Computed values

orthorhombic GeWO4 [Pna2_1]; r2SCANh; mean atomic volume: 13.1 Å³ per atom
rhombohedral Ga9Cd4Ag5Te20 [R3]; r2SCAN+rVV10; magnetization M: 0.00 Bohr magnetons per atom
Na3Li3Sb2F12 [Ia-3d]; r2SCAN, calibrated; isomer shift δ(¹²¹Sb): -12.53 mm/s
cubic TaInO3 [Fd-3m]; r2SCANh; mean atomic volume: 14.7 Å³ per atom
MgNiMnF6 [P21/c]; r2SCAN+U; magnetization M: 0.00 Bohr magnetons per atom
rhombohedral InTlS2 [R-3m], temperature: 600, bands: hse06, carriers: electrons, doping: 19; perturbation theory (r2SCAN); AMSET input high-frequency relative permittivity: 8.8
hexagonal CrSc2C3 [P6_3/mmc]; DFT-PBEsol; shear modulus G: 129 GPa; elastic modulus: 313 GPa
orthorhombic TiS2 [Cmce], temperature: 600, bands: hse06, doping: 21; Boltzmann transport with scattering in proportion to the density of states (r2SCAN's bands fitted to HSE06's, with spin-orbit coupling); thermoelectric power for 10²¹ electrons/cm³ at 600 K assuming a relaxation time inversely proportional to the density of states: -88 μV/K; Seebeck coefficient at 600 K and a hole concentration of 10²¹ cm⁻³ with a scattering rate proportional to the density of states: 3 μV/K
orthorhombic ZnBe5As2Se3 [C222_1]; r2SCAN+rVV10; magnetization M: 0.00 Bohr magnetons per atom
YTh3C2As2 [R3m]; the bands' velocities (r2SCAN, with PBEsol's spin-orbit correction); Drude plasma energy at the r2SCAN level, with any correction for the spin-orbit interaction: 2.51 eV
triclinic CsIn5Te4O12Br8 [P1]; r2SCAN+rVV10; ρ: 5.08 g/cc; atomization energy per atom: 3.69 eV per atom
CsK3ZnO3 [Cc]; DFT-r2SCAN; magnetization M: 0.00 Bohr magnetons per atom
orthorhombic Tc5W2Ge2 [Cmcm]; DFT-r2SCAN; compression modulus: 285 GPa
cubic Rh4Bi4O13 [F-43m]; DFT-r2SCAN; mean atomic volume: 12.5 Å³ per atom
AlMoO3 [P63/mmc]; r2SCAN+U; ρ: 5.40 g/cc; decomposition energy (negative if stable): 12 meV/atom
orthorhombic BeNiSi [Pnma], (210)-oriented surface, without spin polarization; DFT-r2SCAN; electron work function: 4.84 eV